Computed values

crystal  space group  system  functional  remark  result  measured
RhCu5(110)  P4/mmm, No. 123  t_film = 11.0 Å  HSE06  -  DOS near EF (about ±0.2 eV) 0.389 states/eV per atom  -
Rh4Pt5(110)  I4/mmm, No. 139  t_film = 11.6 Å  r2SCAN  -  DOS near EF (about ±0.2 eV) 1.817 states/eV per atom  -
rhombohedral LaNiO3  -  phosphorus-on-nickel substitution (P_Ni), 1 in every 8 substituted  r2SCAN  -  a-axis length 5.466 Å; c 13.10 Å; average nearest-neighbor distance at the 6-coordinate dopant site 1.726 Å; change in average atomic volume 1.644 %  -
Mo2Re2S7Se  Pm, No. 6  neutral sulfur vacancy (V_S) (site 1 of 7), supercell size: 24 atoms  r2SCAN+D3(BJ)  -  DOS near EF (about ±0.4 eV) 0.351 states/eV per atom  -
CdGeO3 perovskite  Pnma  (100) surface, 10.6 Å film  r2SCAN+D3(BJ)-ATM  -  calculated Eg^dir 1.766 eV  -
Na3LaCl6  R-3  neutral Na interstitial, 30-atom cell, from the pure elements  PBEsol  -  E_f 0.52 eV  -
Ca4Pt3  R-3m  -  r2SCAN+SOC  doubtful: it includes the strain energy of another functional's geometry  formation energy -0.85 eV/atom  -
MgSn3  I4/mmm  neutral Mg vacancy, 32-atom cell  AM05  -  DOS near EF (about ±0.4 eV) 0.522 states/eV per atom  -
Nb4Mo2SiGe3  Amm2, No. 38  -  vdW-DF2  -  DOS near EF (about ±0.4 eV) 0.727 states/eV per atom; formation energy referenced to the P4/mbm phases of Nb2MoSi2 and Nb2MoGe2 0.965 meV atom⁻¹  -
hexagonal SrNiO3  P63/mmc  -  PET-OMAD-S (machine-learned potential)  -  ω_max(Γ) of the simulation cell 664.4 1/cm  -
Cd4Zn3Se2Te5  R3m  neutral Zn vacancy (site 1 of 3), 42-atom cell, from the pure elements  PET-OMat-S+D3(BJ) (machine-learned potential)  -  E_f 1.97 eV  -
InAl3GaBP6  Cm, No. 8  -  PBEsol  -  atomic volume 19.6 Å³/atom  -
cubic Laves phase PuIr2  -  tungsten-on-plutonium substitution (W_Pu), 1 in every 8 substituted  SevenNet-l3i5 (machine-learned potential)  -  energy of substitution 1.83 eV  -
HfNiGe  Pnma  (100) surface, 6.4 Å film  r2SCAN  -  electron work function 4.56 eV  -
CaGd2O4  Fd-3m  -  SOGGA  -  maximum local spin moment 6.774 μ_B  -
Rb2ThCl2I4  C2/m, No. 12  neutral iodine vacancy (V_I), 36-atom simulation cell, with respect to the elemental phases  HSE06  doubtful: it includes the strain energy of another functional's geometry  E_f 3.29 eV  -
La2Cd2PSbO2  P4mm  S substituting for O, 1 in 8  HSE06  -  calculated max. energy gap near EF 1.341 eV; calculated occupied-unoccupied gap 1.341 eV  -
MgHgSe2  P1, No. 1  gold-on-mercury substitution (Au_Hg) (site 2 of 2), doped with 12.5% gold  HSE06  -  a-axis length 4.099 Å; unit cell dimension b 6.712 Å; c 8.031 Å; average nearest-neighbor distance at the 3-coordinate dopant site 2.521 Å; change in average atomic volume -0.375 %  -
W3CoNiAl3  P-62c, No. 190  -  PBEsol  -  formation energy 0.03 eV/atom  -
ScHf2Zn9(100)  C2/m, No. 12  t_film = 8.4 Å  PBEsol  -  electron work function 4.15 eV  -
WMoS3Se  -  2D sheet  r2SCAN  doubtful  EA 4.33 eV  -
TiW3  R-3m  (0001) surface, 3.7 Å film  r2SCAN  -  E_surf 3.19 J/m2  -
Pd3B  P6_322, No. 182  -  PET-OMAD-S (machine-learned potential)  -  formation energy -0.27 eV/atom  -
NaReF6(001)  Fm-3m, No. 225  t_film = 8.4 Å  PBEsol  -  E_surf 0.08 J/m2  -
Ti6Pb2O(10-10)  P-3m1, No. 164  t_film = 20.6 Å  r2SCAN  -  electron work function 4.08 eV  -
CdZn4SeTe4  R3m  (11-20) surface, 6.4 Å film  PET-OMat-S+D3(BJ) (machine-learned potential)  -  E_surf 0.42 J/m2  -
zinc-blende BeSe  F-43m  Ge substituting for Se, 1 in 27  PBEsol0  -  calculated max. energy gap near EF 1.181 eV; net spin magnetization integrated over the cell 2 μ_B; maximum local spin moment 0.562 μ_B  undoped BeSe (F-43m): band gap 4.0 eV
RuNiGeSi  P21  -  SevenNet-0 (machine-learned potential)  without LO-TO splitting  highest phonon wavenumber at q = 0 (without LO–TO splitting) 384 1/cm  -
Pt6Ni5P  Immm, No. 71  palladium-on-nickel substitution (Pd_Ni) (site 3 of 3), doped with 6.67% palladium  r2SCAN  -  DOS near EF (about ±0.4 eV) 0.872 states/eV per atom; electron spin polarization in an energy window around EF -57.49 %; net spin magnetization integrated over the cell 16.11 μ_B; maximum local spin moment 1.089 μ_B  -
Au5Ag  Cmmm, No. 65  -  PBEsol  -  atomic volume 16.9 Å³/atom  -
Rb2LiVF6  Fm-3m  -  PBEsol  doubtful: the average over energy may be far from the value at the Fermi level itself, and can even change the other way  DOS near EF (about ±0.4 eV) 0.418 states/eV per atom  -
RhSb3S8  R-3m, No. 166  2D sheet, layer count 1  rev-vdW-DF2  -  DOS near EF (about ±0.2 eV) 0.567 states/eV per atom  -